DFT results

| Compound | Symmetry | Theory | Formation energy from the elements [eV/atom] |
|---|---|---|---|
| Ba(AsF₃)(AsF₆)₂ | P2₁2₁2₁, orthorhombic | DFT (r2SCAN) | -2.65 |